Within HSE06, Cu₃Al [P6₃/mmc, hexagonal] is found to have a density of electronic states g(E) within roughly 0.2 eV on either side of the Fermi level of 0.248 states/eV per atom.
a (100)-oriented Mo₂RhNi surface [I4/mmm, tetragonal] (7.5-Å-thick slab) was studied in rMS-RPBEl, where its density of electronic states g(E) within roughly 0.2 eV on either side of the Fermi level equals 0.904 states/eV per atom.
Within HSE12s, a (110)-oriented La₅AgZn₄ surface [P4/mmm, tetragonal] (7.9-Å-thick slab) (remark: doubtful: the cells may differ in a second way, such as a distortion that only some of them made, so their differences needn't come from the stated change) is found to have a density of electronic states g(E) within roughly 0.2 eV on either side of the Fermi level of 0.765 states/eV per atom.
a (001)-oriented Ta₅Mo₂ surface [C2/m, monoclinic] (7.2-Å-thick slab) was studied in r²SCAN+SOC, where its density of electronic states g(E) within roughly 0.2 eV on either side of the Fermi level equals 1.023 states/eV per atom.
Within HSEsol, RhAuIn4 [P4/mmm] is found to have a density of electronic states g(E) within roughly 0.2 eV on either side of the Fermi level of 0.380 states/eV per atom.
a (100)-oriented Ru₂Rh₃Pt₄ surface [C2/m, monoclinic] (10.9-Å-thick slab) was studied in HSEsol, where its density of electronic states g(E) within roughly 0.2 eV on either side of the Fermi level equals 0.975 states/eV per atom.
The (110) surface of Mn2Ag2AsS6 [C2/m] (15.2 Å film) was studied in r²SCAN (remark: not the ground state), where its density of electronic states g(E) within roughly 0.2 eV on either side of the Fermi level equals 0.275 states/eV per atom, its spin polarisation near the Fermi level equals 71.01 % and its largest atomic spin magnetic moment equals 3.763 μB.
Within WC, YScRhPt [P4mm, tetragonal] (remark: doubtful) is found to have a density of electronic states g(E) within roughly 0.2 eV on either side of the Fermi level of 0.489 states/eV per atom and a mean Fermi velocity ⟨vF⟩ of 5.615 10⁵ m/s.